Formula  Symmetry  System  Functional  Remark  ∫(ρ↑ − ρ↓) dV over the atom's Voronoi cell [electrons]
3C-SiC  F-43m  Si-site Zn, 3C polytype, charge -1, spin 1/2, about C3v symmetry, nucleus: Si with 4 C at 1.88 to 1.89 Å, 3.43 Å from the atom with the most spin, mean of 3 alike  r²SCAN on HSE06 geometries  -  -0.001
monoclinic HfO2  P21/c  F on O's site next to La on Hf's site, charge -1, spin 1/2, on the O site with 3 Hf at a mean 2.08 Å, about C1 symmetry, nucleus: Hf with 7 O at 2.04 to 2.25 Å, 5.62 Å from the atom with the most spin  PBEsol on HSE06 geometries  this charge is never the stable one  0.014